Calculated properties

GaIn₂Se₂Te (space group P3m1), under uniaxial strain of -1.6% in the [112̄0] direction by r2SCAN+D3(BJ) -> lattice constant a 4.034 Å, lattice constant c 25.44 Å, density 5.473 g/cm³, mean distance to the nearest neighbour 2.625 Å, shortest distance from In to its first shell of neighbours 2.596 Å, longest distance from In to its first shell of neighbours 2.786 Å